HSE06+D3 run on In₄Ga₂Se₅S (P3m1), P = 2 GPa finished: electron effective mass = 0.14 mₑ
r2SCAN meta-GGA run on ordered Mg₀.₂₅Cd₀.₂₅Hg₀.₅Se (R3m) (remark: doubtful: the gap is so narrow that the bands may be inverted) finished: electron effective mass = 0.03 mₑ
AM05 run on C₄Cl₂F₆Te (C2/c) finished: electron effective mass = 3.80 mₑ
DFT (PBEsol) run on Sr₃Ga₂As₄ (C2/c), (100) plane strained biaxially by +0.8% finished: electron effective mass = 0.30 mₑ